Ru substituting for Rh in Sr5RhAg2 in P-1 (1 in 4) was studied in PBEsol, where its density of states within about 0.4 eV of the Fermi level equals 0.646 states/eV per atom. A neutral Cu-on-Pt antisite in Pt2Pd9Cu in P4/mmm (48-atom cell, from the pure elements) was studied in r2SCAN+SOC (remark: doubtful: it includes the strain energy of another functional's geometry), where its formation energy equals -0.08 eV. Within HISS, a (100)-oriented Sc$_3$PdO surface in I4/mcm (12.1 Å film) (remark: doubtful: it includes the strain energy of another functional's geometry) is found to have a surface energy of 1.48 J/m². BaTa2Se2S4 in Cm was studied in PET-MAD-S 1.6 (machine-learned potential), where its formation energy equals -1.27 eV per atom. Within PBEsol, Ba2Pd2LiAgZn2 in Pm is found to have a density of states within about 0.4 eV of the Fermi level of 0.469 states/eV per atom and an energy of mixing from BaPdAgZn and BaPdLiZn in the R3m structure of -6.236 meV/atom. Within HSE06, the (110) surface of ZrCuGaSe3 in Cmcm (10.8 Å film) is found to have a computed smallest direct gap of 1.427 eV. a (100)-oriented Pt$_7$Sn$_3$ surface in C2/m (22.8 Å film) was studied in r2SCAN+SOC, where its density of states within about 0.2 eV of the Fermi level equals 0.300 states/eV per atom. The (10-11) surface of Au7Ag6 in R-3m (13.9 Å film) was studied in HSE06 (remark: doubtful: it includes the strain energy of another functional's geometry), where its surface energy equals 0.77 J/m². An Au atom occupying a Cu lattice site (site 1 of 3) in Ca$_2$Cu$_4$Ga$_3$Si in P-4m2 (12.5% Au) was studied in r2SCAN+SOC, where its density of states within about 0.4 eV of the Fermi level equals 0.378 states/eV per atom. Sr$_2$CaCr$_3$Ni$_3$P$_6$ in F222 was studied in WC (remark: doubtful: it includes the strain energy of another functional's geometry), where its energy of mixing from SrCrNiP2 and CaCrNiP2 in the I-4m2 structure equals 8.627 meV/atom. ZnInGaSnN$_4$ in Pm was studied in r2SCAN, where its energy of mixing from ZnGa2SnN4 and ZnIn2SnN4 in the Pmm2 structure equals 6.296 meV/atom. Au$_3$Sn$_2$Sb in C2/c was studied in r2SCAN, where its volume equals 25.3 Å³ per atom. Within PBEsol+D3, LaGa$_2$Al$_2$ in I4/mmm is found to have a density of states within about 0.4 eV of the Fermi level of 0.412 states/eV per atom. a (100)-oriented Sr$_4$PbSe$_5$ surface in I4/m (4.9 Å film) was studied in r2SCAN+rVV10, where its surface energy equals 0.67 J/m². Within MACE-MPA-0 (machine-learned potential), TaMnRh$_6$ in P4/mmm is found to have a volume of 14.6 Å³ per atom. Within optB88-vdW, a neutral Ge vacancy (5-fold site) in LaIr2Ge2 in P4/nmm (30-atom cell) is found to have a density of states within about 0.4 eV of the Fermi level of 0.553 states/eV per atom. ordered Sr$_2$NBr$_{0.5}$I$_{0.5}$ in R-3m was studied in HSE06, where its computed widest gap near the Fermi level equals 2.832 eV and its computed gap between filled and empty levels equals 2.832 eV. A neutral O interstitial in Mo3S3Se2Te in P1 (36-atom cell, from the pure elements) was studied in rVV10 (remark: doubtful: it relaxed to a cell whose proportions differ from the given one's by over 8%), where its formation energy equals 0.75 eV. a (110)-oriented NaTl$_2$AlF$_6$ surface in Fm-3m (8.8 Å film) was studied in HSE06, where its computed band gap equals 5.09 eV. Neutral Se on the Br site in a sheet of PtSe$_2$Br$_2$ (20-atom cell) was studied in PBEsol (remark: doubtful), where its electron affinity equals 5.57 eV. Within r2SCAN+D3(BJ), the (110) surface of ScPdAuZn in F-43m (13.5 Å film) is found to have a density of states within about 0.2 eV of the Fermi level of 0.500 states/eV per atom. Within LDA, a (001)-oriented Ca$_2$GeS$_4$ surface in Fddd (11.3 Å film) (remark: doubtful: it includes the strain energy of another functional's geometry) is found to have a surface energy of 0.54 J/m². TiNbMoAl in P4mm was studied in PBEsol, where its bulk modulus equals 164 GPa. Rh$_3$Pd in P4/mmm was studied in r2SCAN+SOC, where its density of states within about 0.2 eV of the Fermi level equals 1.433 states/eV per atom and its mean Fermi velocity equals 3.590 10⁵ m/s.